We ran r²SCAN+U+rVV10 on C4H12N2O6V2 in No. 14 and found that its V NQCC (absolute value) is 4.68 MHz and its highest NQR transition frequency for V is 0.985 MHz.

When intermetallic BaBi2 in No. 12 is calculated with r²SCAN+rVV10, the ΔEf is -0.73 eV/atom.

When KYGeS3 in No. 11 is calculated with hybrid DFT (HSE06), the calculated band-gap energy is 1.72 eV.

When C16H9NO6 in Pc is calculated with r²SCAN+rVV10, the ΔEf is -0.23 eV/atom.